DFT results

1. F3FeNa in Cmcm: r2SCAN+U nearest neighbours (Fe–F) 2.03 Å, nearest neighbours (Na–F) 2.30 Å
2. Ag3F3O3W in R3: r2SCAN nearest neighbours (W–O) 1.78 Å, nearest neighbours (W–F) 2.07 Å, nearest neighbours (Ag–O) 2.31 Å, nearest neighbours (Ag–F) 2.38 Å
3. GaInMgSe4 in I-4: r2SCAN+rVV10 nearest neighbours (Ga–Se) 2.41 Å, nearest neighbours (Mg–Se) 2.57 Å, nearest neighbours (In–Se) 2.59 Å
4. Ba4SSe2Te in Imma: r2SCAN+rVV10 nearest neighbours (Ba–Se) 3.27 Å, nearest neighbours (Ba–S) 3.29 Å, nearest neighbours (Ba–Te) 3.40 Å
5. EuPtSi in P2_13: r2SCAN nearest neighbours (Pt–Si) 2.33 Å, nearest neighbours (Eu–Pt) 3.23 Å
6. CaTi2O4-type Cr2MgO4: r2SCAN+U nearest neighbours (Cr–O) 1.95 Å, nearest neighbours (Mg–O) 2.02 Å
7. Nb3RuTi2 in P6_3/mmc: r2SCAN nearest neighbours (Nb–Ru) 2.61 Å, nearest neighbours (Ti–Nb) 3.00 Å
8. K2O9Si4 wadeite: r2SCAN nearest neighbours (Si–O) 1.60 Å, nearest neighbours (K–O) 2.78 Å